First-principles data

At the PBEsol on r2SCAN geometries level, an added Cu atom in a-CaMgSi2O6 (charge +1, Fermi level at mid-gap, mean over cells' lowest sites) (remark: not checked against measurements; a learned potential made the glass) shows a formation energy with μ_Cu = E(bulk Cu) of 1.06 eV and a solution energy (atomic Cu reference) of -3.01 eV. According to r²SCAN, N trapped at a vacancy in Ru [P6_3/mmc] (N next to 3 Ru, including the vacancy's formation, N taken from N2 gas) (remark: not checked against measurements) has an E_sol (no ZPE) of 3.40 eV and a zero-point-corrected energy of solution ΔE_sol of 3.41 eV. At the PBEsol on rescaled r2SCAN geometries level, O trapped at a vacancy in Ir [Fm-3m] (O next to 3 Ir, including the vacancy's formation, O taken from O2 gas) (remark: not checked against measurements) shows an E_sol (no ZPE) of 1.97 eV and a solution energy including r2SCAN zero-point energy of 2.02 eV. According to HSE06 on r2SCAN geometries, an added In atom in a-SiO2 (charge 0, mean over cells' lowest sites) (remark: not checked against measurements; a learned potential made the glass) has a solution energy (atomic In reference) of 0.01 eV. According to PBEsol on r2SCAN geometries, sp²-bonded amorphous BN with a single Zn interstitial (charge 0, mean over cells' lowest sites) (remark: not checked against measurements; the glass is a bond-switching model; the glass settled further in some cells) has a formation energy with μ_Zn = E(bulk Zn) of -0.23 eV and a solution energy (atomic Zn reference) of -1.82 eV. At the r²SCAN level, Ag_i in NiSi [Pnma] (remark: not checked against measurements; it pushes an atom of Ni off its site) shows a heat of solution of Ag from bulk silver of 2.83 eV. At the r2SCAN+rVV10 on rescaled r2SCAN geometries level, O trapped at a vacancy in Ta [Im-3m] (O next to 5 Ta, including the vacancy's formation, O taken from H2O with release of H2) (remark: not checked against measurements) shows an E_sol (no ZPE) of 0.49 eV and a solution energy including r2SCAN zero-point energy of 0.27 eV. According to r2SCAN on r2SCAN+rVV10 geometries, one He atom in Zr2Al2O7 glass (at one cell's lowest site, centred 2.54 Å from the nearest atom of the undisturbed glass, closest contact He to O 2.57 Å) (remark: not checked against measurements; a learned potential made the glass) has an E_sol (vs. free gas, < 0 if bound) of 0.23 eV. According to PBEsol on r2SCAN geometries, an extra Al atom in amorphous Na2Si2O5 (charge 0, mean over cells' lowest sites) (remark: not checked against measurements; a learned potential made the glass; charge or spin leaves the guest in some cells) has a formation energy with μ_Al = E(bulk Al) of 0.52 eV and a solution energy (atomic Al reference) of -3.29 eV. At the PBE0-D3(BJ) on r2SCAN+rVV10 geometries level, one Ar atom in densified non-crystalline SiO2 (at one cell's lowest site, centred 2.77 Å from the nearest atom of the undisturbed glass, closest contact Ar to O 2.89 Å) (remark: not checked against measurements; the glass is a bond-switching model) shows an E_sol (vs. free gas, < 0 if bound) of 0.14 eV. According to PBEsol on r2SCAN geometries, an extra Cu atom in amorphous Ge2As3Se5 (charge 0, mean over cells' lowest sites) (remark: not checked against measurements; a learned potential made the glass; the guest binds to a flaw of the glass in some cells; charge or spin leaves the guest in some cells) has a formation energy with μ_Cu = E(bulk Cu) of 0.24 eV and a solution energy (atomic Cu reference) of -3.84 eV. According to r2SCAN+rVV10, one HCl molecule in amorphous Si46N32C26H28 (SiCN:H, [H] = 21 at.%) (at one cell's lowest site, centred 2.26 Å from the nearest atom of the undisturbed glass, closest contact H to C 1.90 Å) (remark: not checked against measurements; the glass is a bond-switching model; for the intact gas, which may also react with the glass) has an E_sol (vs. free gas, < 0 if bound) of 0.01 eV and a ZPE term in the dissolution energy of 0.05 eV. According to PBEsol on rescaled r2SCAN geometries, Cl trapped at a vacancy of Al in IrAl [Pm-3m] (Cl next to 8 Ir and 6 Al, including the vacancy's formation, Cl taken from HCl with release of H2, removed Al referred to the pure element) (remark: not checked against measurements; the real crystal is probably full of vacancies, unlike this ideal one) has an E_sol (no ZPE) of 6.01 eV and a solution energy including r2SCAN zero-point energy of 6.00 eV. According to r²SCAN, S trapped at a vacancy in Pd [Fm-3m] (S next to 8 Pd, including the vacancy's formation, S taken from H2S with release of H2) (remark: not checked against measurements; run without spin, though r2SCAN would give the crystal moments) has an E_sol (no ZPE) of 0.24 eV and a zero-point-corrected energy of solution ΔE_sol of 0.14 eV. At the r²SCAN level, an added In atom in a-Si2N2O (charge +3, Fermi level at mid-gap, mean over cells' lowest sites) (remark: not checked against measurements; a learned potential made the glass; the guest binds to a flaw of the glass in some cells) shows a formation energy with μ_In = E(bulk In) of 5.44 eV and a solution energy (atomic In reference) of 3.04 eV. At the rev-vdW-DF2 on r2SCAN+rVV10 geometries level, one Kr atom in organosilicate glass (SiCOH) in porous form (methyl:Si = 2:3, cell formula Si27C18O45H54) (at one cell's lowest site, centred 2.85 Å from the nearest atom of the undisturbed glass, closest contact Kr to H 3.07 Å) (remark: not checked against measurements; the glass is a bond-switching model) shows an E_sol (vs. free gas, < 0 if bound) of -0.25 eV.